DFT results

* orthorhombic C12H12EuNaO12 [C222_1]: HSE06 calculated direct gap E_g^dir 2.29 eV
* YPdAg [Cmcm]: r2SCAN absorptive part of the interband relative permittivity at 3 eV 9.3, absorptive part of the interband relative permittivity at 5 eV 6.4
* hexagonal SrRu2O6 [P6_3/mcm]: r2SCAN B/G 2.65, longitudinal acoustic velocity 5.54 km s⁻¹, S-wave velocity V_S 2.77 km s⁻¹, mean sound velocity v_m 3.11 km s⁻¹, Debye temp. 386 K, κ_ph,min 1.1 W m⁻¹ K⁻¹
* orthorhombic K5AuO2Br2 [Pbam]: r2SCAN+rVV10 electric field gradient V_zz at O 11.0 ×10²¹ V/m², oxygen electric field gradient (EFG) asymmetry parameter 0.02, unsigned quadrupole coupling constant (QCC) of O 6.83 MHz, highest O NQR frequency 2.05 MHz, electric field gradient V_zz at Br 1.59 ×10²¹ V/m², bromine electric field gradient (EFG) asymmetry parameter 0.39
* CaAu2SnS4 [I222]: r2SCAN+rVV10 electric field gradient V_zz at Ca -2.96 ×10²¹ V/m², calcium electric field gradient (EFG) asymmetry parameter 0.10, unsigned quadrupole coupling constant (QCC) of Ca 2.92 MHz, highest Ca NQR frequency 0.624 MHz, electric field gradient V_zz at Sn -4.51 ×10²¹ V/m², tin electric field gradient (EFG) asymmetry parameter 0.57
* monoclinic Rh5Cu [Cm]: r2SCAN μ_0M 0.29 T, spin polarization P at the Fermi energy 12 %
* cubic ScTiPdPt [F-43m]: r2SCAN volume-normalised absorption cross-section of a small spherical particle in water over 400–700 nm 24 μm²/μm³, volume-normalised absorption cross-section of a small spherical particle in water over 700–1350 nm 5.6 μm²/μm³
* monoclinic K2Nb3O5Cl7 [C2/c]: r2SCAN + spin-orbit coupling bandgap (r2SCAN, SOC included) 2.81 eV
* hexagonal Zr5Ga3S [P6_3/mcm]: r2SCAN electric field gradient V_zz at Ga 4.96 ×10²¹ V/m², gallium electric field gradient (EFG) asymmetry parameter 0.30, unsigned quadrupole coupling constant (QCC) of Ga 20.5 MHz, highest Ga NQR frequency 10.4 MHz, electric field gradient V_zz at S -2.90 ×10²¹ V/m², sulfur electric field gradient (EFG) asymmetry parameter 0.00
* tetragonal Sr2Pd4AgGa3 [P-4m2]: r2SCAN G 16.6 GPa, tensile modulus 46.7 GPa, Poisson's ratio 0.41, volumetric mass density 7.52 g/cc, bulk modulus B 84.3 GPa, universal anisotropy index A^U 1.2
* hexagonal Zr9Ta4Pt [P6_3/mmc]: r2SCAN CIELAB lightness 79, CIE a* 3, CIELAB b* 2, CIE 1976 a,b chroma 4
* VF5 [Pnma]: HSE06 calculated band-gap energy 4.79 eV
* HoCo12B6 [R-3m]: r2SCAN μ_net without 4f moments 9.56 μB per formula unit, magnetization excluding 4f moments 0.60 T, spin polarization P at E_F (%, excl. 4f moments) -30
* hexagonal CaMnO3 [P6_322]: r2SCAN+U ⟨q_Bader⟩(Ca) 1.63 e, ⟨q_Bader⟩(Mn) 1.94 e, ⟨q_Bader⟩(O) -1.19 e
* tetragonal ScPd7Si2 [I4/mmm]: r2SCAN volume per atom 15.4 Å^3/atom
* HoPdBi [F-43m]: r2SCAN Ho–Pd nearest-neighbor distance 2.88 Å, Pd–Bi nearest-neighbor distance 2.88 Å
* Hf3TiZn8 [P3m1]: r2SCAN stiffness coefficient c11 224 GPa, stiffness coefficient c12 71.9 GPa, stiffness coefficient c13 67.3 GPa, stiffness coefficient c33 232 GPa, stiffness coefficient c44 77.4 GPa, stiffness coefficient c14 2.2 GPa
* BaMgIrSi [P4/nmm]: r2SCAN DOS(E_F) 0.36 per eV per atom
* monoclinic C2H5Cu2N5O5S [P2_1/c]: r2SCAN+rVV10 magnetic moment per atom 0.00 μB/atom
* tetragonal TiV2Ru5B2 [P4/mbm]: r2SCAN magnetic moment per atom 0.00 μB/atom
* hexagonal YIn2 [P6/mmm]: r2SCAN λ at the reflectance dip 440 nm, reflectance at the dip minimum 55 %
* V2ReSi [Ama2]: r2SCAN average atomic basin volume of vanadium from Bader analysis 9.8 Å³, average atomic basin volume of rhenium from Bader analysis 17.9 Å³, average atomic basin volume of silicon from Bader analysis 14.4 Å³
* rhombohedral Rb3K3SrI8 [R-3m]: HSE06 calculated band-gap energy 5.06 eV
* tetragonal BaPt2GeSi [P4/nmm]: r2SCAN DOS(E_F) 0.48 per eV per atom
* tetragonal ordered Hf0.5Ti0.5Ag2 [P4/mmm]: r2SCAN electric field gradient V_zz at Hf 10.6 ×10²¹ V/m², hafnium electric field gradient (EFG) asymmetry parameter 0.00, unsigned quadrupole coupling constant (QCC) of Hf 862 MHz, highest Hf NQR frequency 185 MHz, electric field gradient V_zz at Ti 2.57 ×10²¹ V/m², titanium electric field gradient (EFG) asymmetry parameter 0.00
* Y2MgRu3 [P63/mmc]: r2SCAN heat of formation -0.23 eV atom⁻¹
* monoclinic Ba5IrAg2 [C2/c]: r2SCAN Ba 5d partial density of states at the Fermi level per eV per Ba atom 0.59, Ir 5d partial density of states at the Fermi level per eV per Ir atom 0.12, Ag 4d partial density of states at the Fermi level per eV per Ag atom 0.015
* tetragonal HfPd6Sn [P4/mmm]: r2SCAN 5d-projected electron count per Hf site in the occupied bands 2.7, occupied Hf 5d band center relative to the Fermi level -3.43 eV, 4d-projected electron count per Pd site in the occupied bands 9.3, occupied Pd 4d band center relative to the Fermi level -3.22 eV, 5s-projected electron count per Sn site in the occupied bands 1.4, occupied Sn 5s band center relative to the Fermi level -7.78 eV
* tetragonal NbVGa2 [P4/mmm]: r2SCAN hyperbolic bandwidth 0.00 eV, mean interband ε″ (800–2500 nm) 46
* monoclinic MgZn2Ga8 [C2/m]: r2SCAN absorptive part of the interband relative permittivity at 0.5 eV 246, absorptive part of the interband relative permittivity at 0.75 eV 156, absorptive part of the interband relative permittivity at 1 eV 91, absorptive part of the interband relative permittivity at 1.25 eV 63, absorptive part of the interband relative permittivity at 1.5 eV 43, absorptive part of the interband relative permittivity at 2 eV 24
* cubic La2U2O7 [Fd-3m]: HSE06 calculated band-gap energy 0.93 eV
* TiRh2Au [P4/mmm]: r2SCAN Ti 3d partial density of states at the Fermi level per eV per Ti atom 0.24, Rh 4d partial density of states at the Fermi level per eV per Rh atom 0.90, Au 5d partial density of states at the Fermi level per eV per Au atom 0.30